crystal & space group & functional & remark & maximum zone-center phonon frequency (no LO-TO splitting) [cm-1] \\
\hline
NiAuBa2Sb2 & #187 & MACE-MPA-0 (machine-learned potential) & without LO-TO splitting & 161 \\